* Ba₃TaNbO₈ in R3m: GGA-PBEsol formation energy referenced to the R3̄m phases of Ba₃Nb₂O₈ and Ba₃Ta₂O₈ 0.052 meV per atom